DFT results

Ce-substituted Pca2₁ HfO2, 6.25% of cation sites, stress-free, one quasi-random Hf30Ce2O64 cell; r2SCAN+rVV10; mean Bader charge of Ce 2.41 e; mean Bader charge of Hf 2.73 e; mean Bader charge of O -1.36 e
monoclinic (P21/c) phase of ZrO2 doped with Ce at 6.25% of cation sites in a planar arrangement filling adjacent cation layers in sequence, perpendicular to the polar phase's c axis, stress-free, Zr30Ce2O64 cell; r2SCAN+rVV10; mean Bader charge of Ce 2.40 e; mean Bader charge of Zr 2.68 e; mean Bader charge of O -1.33 e
Ce-substituted Pca2₁ Hf0.5Zr0.5O2, 6.25% of cation sites, (001) film at -2% biaxial strain, one quasi-random Hf15Zr15Ce2O64 cell; r2SCAN+rVV10; mean Bader charge of Ce 2.41 e; mean Bader charge of Hf 2.72 e; mean Bader charge of Zr 2.69 e; mean Bader charge of O -1.34 e
polar orthorhombic (Pca21) HfO2 with 12.5% Ce on the cation sites, the dopants filling adjacent cation planes in turn, normal to the b axis, stress-free, Hf28Ce4O64 cell; r2SCAN+rVV10; mean Bader charge of Ce 2.42 e; mean Bader charge of Hf 2.73 e; mean Bader charge of O -1.35 e
Ce-doped Pbcn HfO2 (12.5 cat.% Ce), stress-free, one quasi-random Hf28Ce4O64 cell; r2SCAN+rVV10; mean Bader charge of Ce 2.43 e; mean Bader charge of Hf 2.74 e; mean Bader charge of O -1.35 e
tetragonal Hf0.5Zr0.5O2:Ce (P42/nmc, Ce at 12.5% of cations), clamped to the polar phase's (111) plane at +2% biaxial strain, in its own lowest orientation, one quasi-random Hf14Zr14Ce4O64 cell; r2SCAN+rVV10 (remark: the tetragonal cell is distorted, and is tetragonal only on average); mean Bader charge of Ce 2.41 e; mean Bader charge of Hf 2.73 e; mean Bader charge of Zr 2.70 e; mean Bader charge of O -1.34 e
Ce-substituted Pca2₁ HfO2, 18.8% of cation sites, stress-free, one quasi-random Hf26Ce6O64 cell; r2SCAN+rVV10; mean Bader charge of Ce 2.41 e; mean Bader charge of Hf 2.73 e; mean Bader charge of O -1.34 e
tetragonal Hf0.5Zr0.5O2:Ce (P42/nmc, Ce at 3.12% of cations), stress-free, one quasi-random Zr16Hf15CeO64 cell; r2SCAN+rVV10; mean Bader charge of Ce 2.42 e; mean Bader charge of Hf 2.74 e; mean Bader charge of Zr 2.70 e; mean Bader charge of O -1.35 e